Computed values

| Formula | Space group | Case | Functional | Result |
|---|---|---|---|---|
| AgSe3I | Pmna | at 300 K | r2SCAN+rVV10 | lattice thermal conductivity 0.46 W/(m K); k_L (no isotope scattering) 0.46 W/(m K); polycrystalline lattice thermal conductivity (100 nm grain size) 0.37 W/(m K); lattice thermal diffusivity (D_lat) 0.33 mm²/s; volumetric heat capacity at constant volume 1.40 MJ/(m³ K); C_v-weighted anharmonic phonon linewidth as % of frequency 6.3 |
| CaSiZn | P63/mmc | - | r²SCAN | (1/ρ)(dρ/dT) at 300 K 0.37 % per K; volume resistivity at 77 K 11 μΩ·cm; electrical resistivity ρ at 300 K of a 8 nm wire oriented along the most favourable of the three axes 180 μΩ·cm; current-weighted electron mean free path at 300 K 18 nm; Drude relaxation time at 300 K 27 fs; κ_el at 300 K from the Wiedemann–Franz relation 9.2 W/(m K) |